Calculated properties

DFT (r2SCAN) gives a Zn atom (neighbours O at 1.97, 1.98, 2.12 and 2.17 Å; H at 1.72 Å; nearest metal Ga at 2.69 Å; 1.72 Å from the defect) at an O vacancy holding one H (charge -1; as H on metal; the missing O was bonded to 2 Ga and 1 Zn; nearest metals Ga at 1.6 Å, Ga at 1.6 Å, Zn at 2.3 Å, Ga at 2.9 Å and Ga at 3.1 Å) in amorphous oxide of Ga and Zn in the atomic ratio 5:1 (remark: not checked against measurements; a learned potential made the glass; metals trap two of the electrons; without the cell's charged background, about 0.2 eV higher per unit of positive charge; with the core hole its sign may differ) an initial-state contribution to the Zn 1s binding energy shift from the average over Zn atoms in the defect-free film of 0.49 eV and an initial-state Zn 1s core-level binding energy shift relative to the same atom in the defect-free structure of 0.71 eV. RPBE//r2SCAN+rVV10 gives the removal of one surface atom as SnBr4(g) on hydroxylated rutile SnO2(110) bearing 4.7 terminal and 4.7 bridging OH nm⁻², in which Br has replaced 9.3 OH nm⁻² (1.29 nm² surface cell) (remark: not checked against measurements; an upper bound; sensitive to the slab's thickness) a lowest removal energy found among the sites, with any ligands supplied by the surface of -1.94 eV. binary-encounter-Bethe (BEB) theory on G0W0 levels//ωB97X-D3(BJ) gives gaseous C3H8 (name: propane) (remark: not checked against measurements) a total electron impact ionisation cross-section at 15 eV of 0.787 Å², a total electron impact ionisation cross-section at 20 eV of 2.91 Å², a total electron impact ionisation cross-section at 30 eV of 6.10 Å², a total electron impact ionisation cross-section at 50 eV of 8.67 Å², a total electron impact ionisation cross-section at 70 eV of 9.19 Å² and a total electron impact ionisation cross-section at 100 eV of 8.91 Å². HSE06 ΔSCF on r2SCAN+rVV10 geometries predicts that a Cl atom (bonded to Al of the surface) of reacted NbCl5 (split into Cl4Nb (on Al and O) and Cl (on Al)) on Al2O3(0001) (α phase, clean surface) (coverage = 0.73/nm2) (remark: not checked against measurements; other products may be lower) has a Cl 2p3/2 core-level shift vs. the mean of the 5 Cl atoms bonded to Nb in gas-phase NbCl5 of -2.94 eV. r2SCAN+rVV10//rev-vdW-DF2 gives CCH2CHCCCHCHC adsorbed on Ir(100) (remark: the same calculation in rev-vdW-DF2 missed its lab check) a formation energy w.r.t. CH4(g) + H2(g) of 7.29 eV. DFT (PBEsol) gives the band of the O-H stretch of hydrogen-bonded OH bonded to two Hf (the lower in wavenumber of 2 such; one mode per cell) at the reacting site after the step O-H* + MoF6 → O-MoF5* + HF on hydroxylated monoclinic HfO2(-111), with 2.3 terminal OH and 2.3 bridging OH per nm² (1.3 nm² cell) (remark: other bonds also changed, which the equation doesn't show; the product may have lower forms) a d_avg of the bonds involved in the stretching mode of 1.030 angstrom. LAK on r2SCAN geometries gives P-substituted GaSb (F-43m, 3.12% P occupancy on the Sb site, 5.5×10²⁰ cm⁻³) (neutral dopants in a periodic supercell, lattice constants fixed at the undoped r2SCAN+rVV10 values, without SOC) (remark: not checked against measurements) a ΔE_V on doping (host-core aligned) of -0.030 eV, a Bloch character retained by the valence band edge of 98 %, a P character at the top of the valence band of 1.1 %, an energy shift of the bottom of the conduction band on doping, with the cores of the host atoms lined up of -0.081 eV, an unfolded weight at the conduction band edge E_c of 98 % and an atom-projected weight of P at the conduction band edge E_C of 2.8 %. hybrid DFT (HSE06) predicts that F on N's site with added H near the interface of Si3N4 on the polar faces of GaN (6.1 Å from the Si3N4/Ga-face GaN(0001) interface (interface 1), on the GaN side) (remark: one site in one model; shallow levels aren't counted) has a preferred charge state in the p-type limit (Fermi level at the GaN VBM) of 3 e and a q(E_F = E_CBM), GaN of 1 e. HISS predicts that the N_O–Sn_In complex in InGaZnO4 (indium gallium zinc oxide) (space group P2/m) (with cation ordering, the In site having 6 O at 2.19 Å on average and the O site 1 Ga + 3 In at 2.15 Å on average, spin moment 1 μB at charge +3 and 2 μB at charge +2, metastable form taken at charge +2) (remark: it has rearranged away from the named sites; one charge is never the lowest (negative U); the pair isn't bound at some charges; one vibration describes it poorly; from an extrapolated curve; such barriers missed their lab check, and real ones can be far lower) has a classical thermal barrier for electron capture from the 1D configuration-coordinate model, starting charge state +3 of 0.14 eV, a Marcus barrier for conduction-band electron capture by the +3 charge state of 0.12 eV and a Marcus-theory energy barrier to hole capture, initial charge +2 of 0.70 eV. optB88-vdW on rev-vdW-DF2 geometries gives an ordered monolayer of the sulfonic acid C12H26O3S (R-SO3H → RSO3* + H*, R = dodecyl, H* on a surface anion) on clean hexagonal La2O3(0001) (remark: this kind of calculation missed its lab check; at one density or more, includes a rearrangement of the surface) an energetically most favorable coverage on a per-molecule basis (out of 2.99, 3.74 and 4.99) of 3.74 molecules/nm². r2SCAN+rVV10 gives a Si dangling bond (backed by three Si, a centre of the Pb family) near the interface of Si(110) surface covered with SiO2 (0.7 Å into the Si from interface 2, total charge 0, reaction: Si• + H2 → Si-H + H) (remark: one path at one site in one model; the same calculation in HSE06 missed its lab check) a ΔE_rxn (separated reactants → separated products) of 1.26 eV. r2SCAN+rVV10 gives a freestanding (111)-oriented nonpolar Pbcn Hf0.5Zr0.5O2 thin film with a thickness of 5 cation layers (bare slab biaxially strained by -1.5%, Hf and Zr on alternating cation planes, indices based on a 4.9 × 5.7 × 5.2 Å unit cell) (remark: not checked against measurements; it may have no barrier to the lower form; only metastable) a surface stress along the 7.08 Å cell edge (tensile positive) of 6.46 N/m, a surface stress in the in-plane direction orthogonal to the 7.08 Å edge of the surface cell (positive values tensile) of 5.98 N/m and a shear surface stress abs(f_12) (axis 1 along the 7.08 Å lattice vector) of 3.30 N/m. HSE06+rVV10 on r2SCAN+rVV10 geometries predicts that Mn on free-standing 1L h-BN with a V_B under +6% biaxial strain (tensile) (remark: the same calculation in r2SCAN+rVV10 missed its lab check) has an energy of the most strongly bound site measured from the adatom state on the pristine sheet of -8.04 eV and a transition-state energy for passing through the sheet, relative to an adatom on the pristine sheet of -8.05 eV. DFT (r2SCAN) gives the point defect Co_Ba in rhombohedral barium titanium oxide (space group R3m) (remark: this charge state isn't settled) a Q_Bader(Co), q = +2 of 1.60 e, a Q_Bader(Co), q = +1 of 1.58 e, a Q_Bader(Co), q = 0 of 1.30 e and a Q_Bader(Co), q = -1 of 0.95 e. ωB97M-V/SMD//B3LYP-D4 with 12 explicit outer waters predicts that the deprotonation of [Ag(C5H7O2)(H2O)2] in water to give [Ag(C5H7O2)(OH)]⁻, H2O and H⁺ (ligand, in any protonation state: acetylacetonate) (remark: this method missed its lab check; the method's mean absolute error on like measurements is 1.6 log units) has an acid ionization constant (pK_a) at 25 °C of 10.6 and a standard reaction Gibbs energy at 25 °C of 60.4 kJ mol⁻¹. r2SCAN+rVV10 predicts that a w-Al0.67Sc0.33N(0001) capacitor (Mo(110) electrodes, shorted, V = 0) (8 cation planes thick, ordered alloy with zigzag chains of the rarer cation, bcc Mo strained to fit the film, single domain, with Si in place of all the outermost cations at its top interface, at the top electrode) (remark: this method missed its lab check; an interface reacted; includes any change in the interface's bonding) has a change in electron Schottky barrier height on polarization reversal (P away from minus toward the electrode) of -1.22 eV and an effective screening length λ_eff of -0.048 angstrom. r2SCAN+rVV10 predicts that the etch step (*NH)(*O)SiF2 + HF(g) + H2O(g) → (*NH)SiF3 + *OH + H2O(g) (HF breaking the Si-O back bond, with H2O as the proton's relay; once the site has reacted with 1 HF) on amorphous Si2N2O with 1.7 × 10¹⁴ NH2/cm², 3.4 × 10¹⁴ OH/cm² and 3.4 × 10¹⁴ NH/cm² (at the Si coordinated before reaction to two F (1.58, 1.60 Å), one O (1.62 Å) and one N (1.68 Å), the 1.62 Å bond breaking, 1.18 nm² cell) (remark: one patch of a glass that a learned potential made; one site of one small amorphous model; the surface is metastable, as it has a lower form) has a slab HOMO energy vs. vacuum before the reaction step of -5.51 eV and an E_LUMO (slab, before reaction, vs. vacuum) of -1.11 eV. PBEsol on r2SCAN+rVV10 geometries gives a slab model of the orthorhombic Pca21 ZrO2 (111) surface (free-standing, 6 cation layers) (c polar, 92 Å² 1×2 cell, 2 × (OH⁻ on the P+ surface, H⁺ on the P− surface), 2 La replacing Zr in the outermost cation layer at P−, 1 oxygen vacancy per cell) (remark: not checked against measurements; includes a lasting rearrangement of the host; sensitive to the arrangement of H) a change in E_vac(positive polar face) − E_vac(negative polar face) due to doping of 0.55 eV. hybrid DFT (HSE06) predicts that the V_Ga–H_i complex in beta-gallia (space group C2/m) (Ga sublattice position coordinated by 4 O atoms, mean separation 1.84 Å, total spin magnetization 2 μB (charge state +2), 1 μB (charge state +1)) (remark: the same atoms are lower as another defect; one vibration describes it poorly; such values missed their lab check) has a HR factor, q = +2, starting at the q = +1 geometry of 56, a ħΩ (charge +2, +2/+1 configuration coordinate) of 22 meV, a HR factor, q = +1, starting at the q = +2 geometry of 79 and a ħΩ (charge +1, +2/+1 configuration coordinate) of 31 meV. PBEsol on r2SCAN geometries predicts that vacancy-mediated migration of Ir in HfC (hafnium monocarbide) (space group Fm-3m) (on the Hf sublattice, in a pair with one Hf vacancy) (remark: the same calculation in r2SCAN missed its lab check) has an extrinsic diffusion activation energy (fixed vacancy concentration) of 4.19 eV. BEEF-vdW on rev-vdW-DF2 geometries predicts that an ordered monolayer of the thiol C12H26S (R-SH → RS* + H*, R = dodecyl, H* on a surface anion) on bare (110) surface of RuO2 (2.55 × 10¹⁴ molecules/cm², 1 per cell) (remark: not checked against measurements; r2SCAN+rVV10's magnetism here may be an artefact) has a WF of the uncoated surface of 5.78 eV. PBEsol on r2SCAN geometries gives interstitial O (2.3 Å into the electrode from the electrode's outer plane; nearest its centre are O at 0.0 Å, Ti at 2.1 Å and Ti at 2.1 Å) in a stack of metal-insulator-metal stack of monoclinic (010) HfO2 with (001) TiN electrodes (remark: atoms' shifts narrowly missed their lab check; one small model of the interface; the stack has a lower, rebuilt form; includes a wider rearrangement of the stack; atoms move off their sites) a defect-induced chemical shift of the titanium 2p binding energy (initial state, one atom, lower-valued of 2 environments at 2.1 Å from the defect centre) of 0.00 eV, a defect-induced initial-state Ti 2p binding-energy shift for one atom 2.1 Å from the defect center (higher-valued of 2 site types at that distance) of 0.15 eV, a defect-induced chemical shift of the titanium 2p binding energy (initial state, one atom, lower-valued of 2 environments at 2.2 Å from the defect centre) of -0.07 eV, an initial-state ΔBE(Ti 2p) due to the defect (avg. of 2 atoms, higher ΔBE of 2 site types 2.2 Å from defect center) of 0.10 eV, an initial-state contribution to the defect-induced N 1s binding-energy shift of an atom 2.5 Å from the defect's center of 0.66 eV and an initial-state contribution to the defect-induced Ti 2p binding-energy shift of an atom 2.8 Å from the defect's center of -0.07 eV. LAK on r2SCAN geometries gives an O atom (bonded to 1 In, 1 Ga and 2 Zn; 2.88 Å from the defect) at an O vacancy (charge +2; the missing O was bonded to 2 In and 2 Zn; nearest metals In at 2.3 Å, In at 2.6 Å, Zn at 2.7 Å, Zn at 3.0 Å and Zn at 3.1 Å) in amorphous In-Ga-Zn-O (In:Ga:Zn = 2:1:3) (remark: such values missed their lab check; a learned potential made the glass) a ¹⁷O C_Q of -2.46 MHz. rev-vdW-DF2 predicts that an ordered monolayer of the phosphonic acid C12H24F3O3P (R-PO(OH)2 → RPO3H* + H*, R = 12,12,12-trifluorododecyl, H* on a surface anion) on bare (10-10) surface of AlN (4.32 × 10¹⁴ molecules/cm², 2 per cell) (remark: not checked against measurements; protons moved, so the layer isn't quite the equation's product; the molecules pull a cation off the surface, and may etch it) has a reaction energy per molecule relative to the uncoated surface and gas-phase molecules (negative = favorable) of -6.51 eV and a grafting energy per unit area from the vapour onto the ungrafted surface (negative = favourable) of -28.1 eV/nm².